First-principles data

B2AsP (I-42d), (110) surface, ending in B2AsP over B2AsP, from the bulk band edges by HSE → electron affinity 3.86 eV
Al$_{2}$Cu$_{3}$GaSe$_{6}$ (C2), (111) slab, outermost layer 3 Se, subsurface Ga$_{2}$Al, 3 Se and 3 Al, from the bulk band edges by HSE → electron affinity 3.94 eV
La$_{4}$LiNiO$_{8}$ (Cmmm), (110) slab, outermost layer half a layer of Li, subsurface La, from the bulk band edges by r²SCAN+U → electron affinity 1.63 eV
Mn(OH)Cl (Pnma), (100) surface, ending in Cl (out of OHCl) over Mn, OH (out of OHCl), OHCl, Mn, Mn, OHCl and OHCl, from the bulk band edges by HSE → electron affinity 3.23 eV
ordered CuAlTe$_{1.5}$Se$_{0.5}$ (C2), (001) slab, outermost layer Te, subsurface Al, from the bulk band edges by r²SCAN+rVV10 → electron affinity 3.68 eV
Nd2HgO4 (C2/m), (311) surface, ending in 0.5 O (out of NdO) over half a plane of Hg, O, NdO0.5 (out of NdO) and NdO, from the bulk band edges by HSE (remark: 4f levels left out) → electron affinity 2.63 eV
BaBPO5 (P3121), (21-30) surface, ending in O (out of BO2) over BaPO2 (out of Ba2BP2O2), O, half a plane of O, BaP, BO (out of BO2), O, 2 O (out of 3 O), O, BO2, BaBPO2 (out of Ba2BP2O2), O, half a plane of O and BaP, from the bulk band edges by HSE → electron affinity 0.52 eV
KNiGa2(PO4)3·2H2O(110) slab (C2/c), O-terminated, with H, a half layer of O and P beneath, from the bulk band edges by HSE → electron affinity 2.58 eV
CaSnF6 (Fm-3m), (100) surface, ending in F over CaSnF4, from the bulk band edges by r²SCAN → electron affinity 3.83 eV
chalcopyrite copper gallium ditelluride, (001) slab, outermost layer half a layer of Te, subsurface CuGa, from the bulk band edges by HSE → electron affinity 3.31 eV
Cs$_{2}$Mn$_{3}$Te$_{4}$ (Ibam), (001) slab, outermost layer half a layer of Cs, subsurface 2 Te, from the bulk band edges by HSE → electron affinity 0.08 eV
F$_{2}$O$_{6}$P$_{2}$Ti (P$\bar{3}$), (0001) slab, outermost layer F, subsurface P, from the bulk band edges by HSE → electron affinity 4.73 eV